PBEsol on HSE06 geometries run on monoclinic ZrO2 (space group P21/c), La on Zr's site next to a vacancy of O, charge 0, spin 1/2, on the O site with 3 Zr at a mean 2.09 Å, about C1 symmetry, nucleus: Zr with 6 O at 2.07 to 2.17 Å, 3.6 Å from the atom with the most spin (remark: hardly checked against measurements for such a metal; much of the isotropic part may be the PAW potential's error; the isotropic part is numerically unsure by about 3 MHz; the orbital term is left out, and may be large; the isotropic part lacks core polarization) finished: isotropic ⁹¹Zr hyperfine coupling a = -84.8 MHz